GFN1-xTB (tight binding) run on trigonal TiGe3C4 (P3m1, trigonal) (remark: without LO-TO splitting) finished: highest zone-center phonon = 739 cm⁻¹